Simulation summary

We ran r2SCAN+U on Na2MgNiF6 (sodium magnesium nickel fluoride) [No. 14] and found that its theoretical direct gap E_g^dir is 5.49 eV.
We ran HSE06 hybrid DFT on RbLiThS3 (rubidium lithium thorium sulfide) [No. 63] and found that its theoretical direct gap E_g^dir is 3.75 eV, its theoretical band gap with SOC is 3.75 eV and its theoretical smallest direct gap including spin–orbit coupling (SOC) is 3.75 eV.